| Compound | System | Method | Voronoi spin population of the atom [electrons] |
|---|---|---|---|
| 4H-silicon carbide | complex formed by S substituting for C and a missing Si atom, 4H polytype, charge -1, spin 1/2, on the hexagonal site of C and the quasi-cubic site of Si, about C1 symmetry, nucleus: C with 3 Si at 1.79 Å, 3.41 Å from the atom with the most spin | r2SCAN on HSE06 geometries | 0.046 |
| monoclinic hafnia | complex formed by Sc substituting for Hf and Zr substituting for Hf, charge 0, spin 1/2, about C1 symmetry, nucleus: Sc with 7 O at 2.06 to 2.33 Å, part of the defect, 2.19 Å from the atom with the most spin | DD-PBE0 on HSE06 geometries | -0.009 |